Computed values

At the rVV10 level, orthorhombic Lu2SeO5 (space group Aem2, No. 39) shows a theoretical E_g (direct) of 2.651 eV.